r2SCAN predicts that VTe2H [R3m] (remark: doubtful: it includes the strain energy of another functional's geometry) has a heat of formation of -0.28 eV/atom. PET-MAD-S 1.6 (machine-learned potential) gives Na2CdSiSe4 [I-42m] a heat of formation of -0.94 eV/atom. r2SCAN predicts that orthorhombic Al5Sb3Se3 [Pmm2] has a heat of formation of -0.56 eV/atom. r2SCAN gives cubic Y2FeGa6 [Fm-3m] a heat of formation of -0.54 eV/atom. PET-OMat-S (machine-learned potential) gives monoclinic InGa5Al2As8 [C2] a heat of formation of -0.35 eV/atom. r2SCAN gives tetragonal Ba4As2O [I4mm] a heat of formation of -1.79 eV/atom. BEEF-vdW predicts that monoclinic C2SiGe5 [Pm] has a heat of formation of 0.39 eV/atom. PBEsol+D3(BJ) gives orthorhombic BaSrGe2 [Pmc21] (remark: doubtful: it includes the strain energy of another functional's geometry) a heat of formation of -0.69 eV/atom.